rev-vdW-DF2 on r²SCAN+rVV10 geometries predicts that one Au atom on suspended single-layer 1H-MoSe2 with two adjacent Se2 double vacancies, each an empty column (remark: the same calculation in r2SCAN+rVV10 missed its lab check) has a binding energy at the most stable site, relative to the free atom (positive = bound) of 3.01 eV, a saddle-point energy for passing through, measured from the free-atom limit of -0.93 eV, an energy relative to an adatom on the pristine sheet at its deepest site of -2.07 eV and a relative energy of the pass-through transition state (zero: adatom on pristine sheet) of 0.01 eV. harmonic transition-state theory on rev-vdW-DF2 predicts that the reaction Mo(CH2CHCH2)Cp(CO)2* + O* → Mo(CH2CCH2)Cp(CO)2* + OH* on Mo(321) (remark: this method missed its lab check on barriers; the barrier may be far too high, as the path may not begin at the reactant's lowest pose; only an estimate, as no saddle converged) has a log10 of the forward rate coefficient in s⁻¹ per surface site at 200 °C, for unit coverages of the reactants of -4.6, a log10 of the forward rate coefficient in s⁻¹ per surface site at 300 °C, for unit coverages of the reactants of -1.3, a log10 of the forward rate coefficient in s⁻¹ per surface site at 400 °C, for unit coverages of the reactants of 1.0 and a log10(k_rev/s⁻¹) at 300 °C, per site at unit coverages of 1.4. transition-state theory with Eckart tunneling on ωB97M-V//ωB97X-D3(BJ) gives the gas-phase silylation Co(acac)2 + SiH4 → Co(SiH3)(acac) + Hacac (Hacac: acetylacetone (enol), acac: acetylacetonate) (remark: not checked against measurements) a log10 rate constant (cm3 molecule-1 s-1, 100 °C, high-P limit) of -35.2, a log10 rate constant (cm3 molecule-1 s-1, 200 °C, high-P limit) of -30.3, a log10 rate constant (cm3 molecule-1 s-1, 300 °C, high-P limit) of -27.1 and a log10 rate constant (cm3 molecule-1 s-1, 400 °C, high-P limit) of -24.9. scalar-relativistic MP2 gives an isolated Pd⁰–Xe⁰ atom pair (b = 0 trajectory on the lowest electronic state found, as a function of relative translational energy) (remark: not checked against measurements; less sure, as one determinant describes the pair poorly) a distance of closest approach at 300 eV of 0.986 Å and a distance of closest approach at 1000 eV of 0.724 Å. LAK on r²SCAN geometries predicts that a Zn atom (bonded to 4 O at 1.92 to 2.10 Å) in amorphous In-Ga-Zn oxide (In:Ga:Zn = 1:1:2) (defect-free, quenched sample 5) (remark: such values missed their lab check; a learned potential made the glass) has a ⁶⁷Zn quadrupolar coupling constant C_Q of 24.2 MHz. HSE06 predicts that Hf_{i} in silicon (charge +1, spin 3/2, about Td symmetry, nucleus: Si with 4 Si at 2.35 to 2.36 Å, 6.1 Å from the atom with the most spin, mean of 24 alike) has a net unpaired spin inside the atomic Voronoi polyhedron of 0.011 electrons, a s-projected spin magnetization within the atom's PAW sphere of 0.001 electrons and a Np↑ − Np↓ in the atom's PAW sphere of 0.002 electrons. G0W0 from r²SCAN + r²SCAN relaxation energies gives Si_{O} in triclinic HZO in P-1, no. 2 (ordered alloy, Wyckoff position 2i with 1 Hf, 2 Zr and 1 O neighbors at an average distance of 2.20 Å) (remark: an unsure finite-size correction; the host's gap may be too narrow; not converged with the cell's size; not checked against measurements) a transition level ε(6+/4+) measured from the VBM of 2.57 eV and a transition level ε(4+/2+) measured from the VBM of 3.42 eV. HSE06 on r²SCAN+rVV10 geometries gives Be-substituted wurtzite Al0.75Sc0.25N, 6.25% on cation sites, with 2.08% of N sites vacant to compensate (fully relaxed, single Al33Sc12Be3N47 SQS) (remark: this method missed its lab check) a calculated bandgap energy (counting any defect levels) of 3.4 eV. HSE06 on r²SCAN geometries gives C_Ga at the As core of the 90° Shockley partial dislocation in cubic gallium arsenide in F-43m, no. 216 (Burgers vector 1/6⟨112⟩, line along ⟨110⟩, glide plane (111), core structure: glide set, with the double-period reconstruction, one defect per 16.0 Å of line) (remark: not checked against measurements) a lowest-formation-energy charge state in the dislocation core, EF at midgap of -1 e, a most stable charge state in the bulk with the Fermi level at mid-gap of 1 e, a bulk defect level (+1/0) above Ev of 1.20 eV and a bulk defect level (0/-1) above Ev of 1.21 eV. RPBE//rev-vdW-DF2 gives the reaction Ti(N(CH3)2)2(HCl)NCl* → Ti(N(CH3)2)2NCl* + HCl* on N/Ti-terminated TiN(100) (remark: the barrier may be far too high, as the path may not begin at the reactant's lowest pose; a reactant or product has no intact minimum) a forward activation barrier from the adsorbed reactant of 0.19 eV. r²SCAN+rVV10 gives the reaction In* + 3 Hhfac(g) → In vacancy holding 3 H + In(hfac)3(g) at a top In atom (originally bonded to 5 O) on bare bixbyite In2O3(111) (1.78 nm² cell) (remark: this method missed its lab check on which materials etch) an overall reaction energy per removed atom of -1.48 eV. HSE06 gives the F_{C}-C_{Si} associate in 4H-silicon carbide (lowest-energy structure taken separately for each charge) (remark: not checked against measurements) a lowest eigenvalue of the elastic dipole tensor in charge state +1, with the Fermi level at the VBM (positive for lattice expansion) of -14.7 eV, an intermediate principal double-force moment of the defect (elastic dipole, positive = expansive), charge +1, Fermi level at the top of the valence band of -3.9 eV and a P1 in the +1 charge state for EF = Ev (elastic dipole principal values ordered P1 ≥ P2 ≥ P3, positive for dilatation of the crystal) of 6.6 eV. rev-vdW-DF2 predicts that Ag substitutional at the Te site of freestanding single-layer 2H-MoTe2 (remark: such values missed their lab check) has a transition level ε(+/0) measured from the VBM of 0.31 eV, a transition level ε(+/0) measured down from the CBM of 0.80 eV, an absolute (+1/0) transition level (vacuum level = 0) of -4.77 eV, a transition level ε(0/−) measured from the VBM of 0.97 eV, a transition level ε(0/−) measured down from the CBM of 0.14 eV and an absolute (0/-1) transition level (vacuum level = 0) of -4.11 eV. r²SCAN+rVV10 predicts that CF2 adsorbate on a hydroxylated Y2O3(111) surface (bixbyite structure) with a bridging OH coverage of 3.1 per nm² (molecular adsorption, coverage 0.52 nm⁻²) (remark: at best metastable, as a reacted form is lower in r2SCAN+rVV10) has a closest bonding distance of adsorbate F to surface Y of 2.40 Å, a closest bonding distance of adsorbate C to surface Y of 2.46 Å, a closest bonding distance of adsorbate C to surface O of 1.34 Å and a largest C-F bond length change upon adsorption of 0.231 Å. LAK on r²SCAN geometries predicts that a Ga atom (bonded to 4 O; 3.81 Å from the defect) at an O vacancy holding one H (charge +1; as H on metal; the missing O was bonded to 3 Ga; nearest metals Ga at 1.8 Å, Ga at 1.8 Å, Ga at 2.6 Å, Ga at 3.1 Å and Ga at 3.4 Å) in a-Ga2O3 (remark: such values missed their lab check; a learned potential made the glass) has a NQCC C_Q for Ga-71 of -14.1 MHz. scalar-relativistic MP2 gives an isolated pair of neutral B and V atoms (lowest electronic state found, relative to the separate atoms) (remark: not checked against measurements; far from CCSD(T), as second order isn't enough) a pair potential V(r) at r = 1.5 Å of -1.769 eV.